Simulation summary

(010)-oriented AgAlCdTe$_{3}$ surface in Cm, film thickness 8.9 Å
functional: PBEsol
ionization potential: 5.27 eV

(101)-oriented AlBaInTe$_{4}$ surface in P4/nbm, film thickness 8.1 Å
functional: HSE06
ionization potential: 5.70 eV

(10$\bar{1}$0)-oriented rubidium nickel tribromide surface in P6$_{3}$/mmc, film thickness 12.5 Å
functional: WC
remark: not the ground state
ionization potential: 4.68 eV

(010)-oriented Li$_{2}$Te$_{3}$U surface in C2/m, film thickness 6.4 Å
functional: HSE06
ionization potential: 4.68 eV

(010)-oriented HfMn$_{2}$O$_{8}$W surface in Cmmm, film thickness 10.5 Å
functional: r2SCAN+rVV10
remark: not the ground state
ionization potential: 6.14 eV

(311)-oriented diamond cubic silicon surface, d$_{slab}$ = 9.8 Å, hydrogen termination
functional: r²SCAN
ionization potential: 5.14 eV

MoO$_{11}$Ta$_{2}$W in R3m, two-dimensional (2D) nanosheet, layer number N = 1
functional: r2SCAN+rVV10
remark: doubtful
ionization potential: 9.28 eV

Ga4AlPSb4 in R3m, (11-20) surface, 8.5 Å film
functional: LDA
ionization potential: 4.89 eV